Compound  Space group  Case  Functional  Result  measured
Y8Ni  P-62m  neutral Ni interstitial, 27-atom cell, Ni-rich  DFT (PBEsol)  E_form -0.53 eV  -
Ti3Co2Al(110)  No. 123  4.0 Å thick  DFT (PBEsol)  computed energy gap 0.00 eV  -
CsBr (cesium bromide)  -  (10-10) surface slab, ≈13 Å thick, Cs → Rb substitution at the outermost Cs sites  HSEsol  computed Eg^dir 4.977 eV  -
double perovskite Ca2AlTaO6  -  N_O defect (site 1 of 3), sublattice concentration 1/24  DFT (PBEsol)  total magnetization of the cell 1 μ_B; highest spin magnetic moment among all atomic sites 0.550 μ_B  -
MgSc3Pd12  P4/mmm  neutral Pd vacancy (site 5 of 5), 32-atom cell  DFT (r2SCAN)  mean outward relaxation of the nearest neighbours around the defect -0.033 Å; max. displacement of host atoms 0.066 Å  -
TiMo3S2Te6  No. 156  As_Te defect (site 1 of 6), sublattice concentration 1/24  r2SCAN+rVV10  density of states within about 0.4 eV of the Fermi energy 0.264 states/eV per atom  -
Ni2Ge3O8  No. 12  -  DFT (r2SCAN)  average volume per atom 10.2 Å^3/atom  -
V4Pd  No. 69  -  PET-OMat-S (machine-learned potential)  shear modulus (VRH average) 40.75 GPa; E_VRH 113.5 GPa; Poisson's ratio νH in the Hill approximation 0.392; polycrystalline longitudinal sound velocity 5.556 km s⁻¹; vt (polycrystal) 2.338 km s⁻¹; ΘD (elastic) 328.0 K  -
NaNiO2  Pmmn  (010) surface, 9.0 Å film  hybrid DFT (HSE06)  electron affinity (EA) 4.13 eV  -
Li4BaAs2(10-11)  No. 166  11.4 Å thick  rev-vdW-DF2  ionisation energy 3.29 eV  -
Mg2ScSn3  -  (100) film, about 9 Å thick ({110} on the underlying tetragonal axes)  DFT (r2SCAN)  density of states within about 0.2 eV of the Fermi energy 0.497 states/eV per atom  -
Na2LaSbTe4  No. 10  -  DFT (r2SCAN)  mean nearest-neighbour (NN) distance of tellurium for a coordination number of 6 3.224 Å  -
BaCa2MgSe4  No. 63  Te_Se defect (next to 4 Ca), sublattice concentration 1/16  hybrid DFT (HSE06)  ΔE_sub 0.62 eV  -
TiMo2Al  F-43m  (110) surface, 11.0 Å film  hybrid DFT (HSE06)  density of states within about 0.2 eV of the Fermi energy 0.490 states/eV per atom  -
Ti3TaRu4  No. 123  -  DFT (PBEsol)  average volume per atom 14.5 Å^3/atom  -
chalcopyrite silver indium selenide  -  Mo_In defect, sublattice concentration 1/8  BLYP  computed largest gap near EF 0.316 eV; computed energy gap between occupied and unoccupied states 0.000 eV  undoped AgInSe2 (chalcopyrite, I-42d): band gap 1.2 eV (direct)